Computed values

crystal	symmetry	theory	remark	result
LaInN	P4/nmm	GGA-PBEsol	-	elastic constant C11 37.19 GPa; elastic constant C12 46.47 GPa; elastic constant C13 16.44 GPa; elastic constant C33 25.08 GPa; elastic constant C44 2.89 GPa; Drude plasma energy (mean over directions) 4.072 eV
ZrPt3B	Pm-3m	GGA-PBEsol	doubtful: the cell is unstable against strain in DFT	elastic constant C11 327.1 GPa; elastic constant C12 171.4 GPa; elastic constant C44 -54.86 GPa
ScGa4AlP6	P3m1	PET-OMat-S (machine-learned potential)	doubtful: the cell is unstable against strain in DFT	elastic constant C11 125.4 GPa; elastic constant C12 46.86 GPa; elastic constant C13 39.04 GPa; elastic constant C33 151.2 GPa; elastic constant C44 -6.40 GPa
CaAl2Ga4	I4/mmm	PET-MAD-S 1.6 (machine-learned potential)	-	elastic constant C11 41.25 GPa; elastic constant C12 65.52 GPa; elastic constant C13 43.86 GPa; elastic constant C33 86.39 GPa; elastic constant C44 -42.03 GPa
AuGaSe2	R-3m	PET-OMat-S (machine-learned potential)	-	elastic constant C11 59.59 GPa; elastic constant C12 28.28 GPa; elastic constant C13 35.70 GPa; elastic constant C33 215.8 GPa; elastic constant C44 -0.04 GPa
YAl2Ga2N5	R3m	SevenNet-l3i5 (machine-learned potential)	doubtful: the cell is unstable against strain in DFT	elastic constant C11 257.2 GPa; elastic constant C12 108.6 GPa; elastic constant C13 87.28 GPa; elastic constant C33 355.9 GPa; elastic constant C44 -36.58 GPa
CdIrNiPb	F-43m	GGA-PBEsol	doubtful: the cell is unstable against strain in DFT	elastic constant C11 131.4 GPa; elastic constant C12 150.7 GPa; elastic constant C44 45.60 GPa
Rh2Ni4In2BC	I4/mmm	SevenNet-l3i5 (machine-learned potential)	doubtful: the cell is unstable against strain in DFT	elastic constant C11 101.6 GPa; elastic constant C12 254.2 GPa; elastic constant C13 106.8 GPa; elastic constant C33 287.9 GPa; elastic constant C44 16.84 GPa
RbSnInBr6	P312	PET-MAD-S 1.6 (machine-learned potential)	-	elastic constant C11 21.41 GPa; elastic constant C12 18.61 GPa; elastic constant C13 8.92 GPa; elastic constant C33 8.62 GPa; elastic constant C44 5.92 GPa; highest zone-centre vibration of the computed cell 175.3 cm⁻¹
LaPdP	F-43m	PET-OMat-S (machine-learned potential)	-	elastic constant C11 140.4 GPa; elastic constant C12 66.09 GPa; elastic constant C44 -3.16 GPa
MgYScPd2	I-4m2	SevenNet-0 (machine-learned potential)	-	elastic constant C11 76.26 GPa; elastic constant C12 77.68 GPa; elastic constant C13 71.48 GPa; elastic constant C33 134.6 GPa; elastic constant C44 16.38 GPa
HfMoNiSi2	I-4m2	GAM	doubtful: the cell is unstable against strain in DFT	elastic constant C11 223.9 GPa; elastic constant C12 242.5 GPa; elastic constant C13 151.6 GPa; elastic constant C33 376.4 GPa; elastic constant C44 108.7 GPa